r2SCAN+rVV10 predicts that a shorted capacitor of polar (Pca21) Hf0.5Zr0.5O2 (001) between V(110) electrodes (8 cation planes thick, ordered alloy, bcc V strained to fit the film, abrupt single-domain model, polarization counted from cubic fluorite) (remark: this method missed its lab check; includes any change in the interface's bonding) has a change in the interfacial barrier E_C − E_F on ferroelectric switching (P away from minus toward the electrode) of 0.47 eV and an effective screening length of 0.042 angstrom.